Computed values

Q: What does hybrid DFT (HSE06) give for BaSrRhH5 [Imm2]?
A: The electron effective mass is 0.62 m_e.

Q: What does DFT (r2SCAN) give for Sc2TaNbO8 [Pnc2] (at p = 4 GPa)?
A: The electron effective mass is 1.69 m_e.

Q: What does DFT (r2SCAN) give for SrHOI [C2/m]?
A: The electron effective mass is 0.33 m_e.

Task: estimate the hybrid DFT (HSE06) result for Pb2MnWO6 [P2_1/c] (remark: not the ground state).
Answer: electron effective mass 0.78 m_e

Q: What does DFT (LDA) give for C30H20OS [P-1]?
A: The electron effective mass is 2.35 m_e.

Q: What does DFT (LDA) give for chalcopyrite CuAlSe2 [I-42d] (+3% biaxial strain in the (100) plane, other dimensions held)?
A: The electron effective mass is 0.10 m_e.

Task: estimate the r2SCAN+rVV10 result for C11H8BrN3O [P-1] (at p = 2 GPa) (remark: doubtful).
Answer: electron effective mass 2.57 m_e

Q: What does GFN1-xTB (tight binding) give for B6NP5 [Pmm2] (biaxially strained by +3% in the (001) plane, cell otherwise fixed) (remark: doubtful)?
A: The electron effective mass is 0.55 m_e.

Task: estimate the HLE16 result for C10H12O8 [P-1] (at p = 2 GPa) (remark: doubtful).
Answer: electron effective mass 8.69 m_e

Q: What does LMBJ give for Ga2S3 [Cm] (-0.8% strain applied along the [001] axis)?
A: The electron effective mass is 0.48 m_e.

Q: What does mBJ give for Y3Ta2N5O2 [I4/mmm] (at 15 GPa)?
A: The electron effective mass is 0.24 m_e.

Q: What does rSCAN give for Bi2O2S [Pnnm] (under biaxial strain of +0.5% in the (100) plane)?
A: The electron effective mass is 0.22 m_e.

Task: estimate the hybrid DFT (HSE06) result for MgCd2Cl6 [C2/m].
Answer: electron effective mass 0.41 m_e

Q: What does r2SCAN+D3(BJ) give for ordered GaTe0.25S0.75 [Pm] (remark: doubtful)?
A: The electron effective mass is 0.26 m_e.

Q: What does rVV10 give for C26H26Br2N2O3 [P-1] (remark: doubtful)?
A: The electron effective mass is 6.02 m_e.

Task: estimate the DFT (LDA) result for CsAlS2 [C2/c] (-2.25% strain applied along the [010] axis).
Answer: electron effective mass 0.31 m_e

Task: estimate the DFT (r2SCAN) result for CaIn2Te4 [I422] (-4.5% biaxial strain in the (001) plane).
Answer: electron effective mass 0.28 m_e

Task: estimate the rev-vdW-DF2 result for BI3 [P6_3/m] (at p = 6 GPa).
Answer: electron effective mass 0.69 m_e

Q: What does optB88-vdW give for Na2YSbO4 [P2/m]?
A: The electron effective mass is 0.44 m_e.

Q: What does DFT-PBEsol give for In2AlPAs2 [P3m1] (at p = 1.5 GPa)?
A: The electron effective mass is 0.05 m_e.

Q: What does AK13 give for ordered Sc0.25Al0.75N [R3m] (biaxially strained by -2.25% in the (11-20) plane, cell otherwise fixed)?
A: The electron effective mass is 1.81 m_e.

Q: What does DFT (LDA) give for ordered MnSe0.5Te0.5 [Cm]?
A: The electron effective mass is 1.27 m_e.

Task: estimate the DFT-PBEsol result for AlSn2TaO6 [Fm-3m].
Answer: electron effective mass 0.23 m_e

Q: What does revTPSS give for AlB2N3 [C2/m] (at p = 1.5 GPa)?
A: The electron effective mass is 0.61 m_e.